DFT results

Q: What does r2SCAN meta-GGA give for LaNi₂Sn₂ (space group P2₁/m) (non-spin-polarized)?
A: The volume is 20.3 Å³/atom.

Q: What does r2SCAN meta-GGA give for Nb₃Co₂Si (space group Fd3̄m)?
A: The energy of formation is -0.34 eV/atom.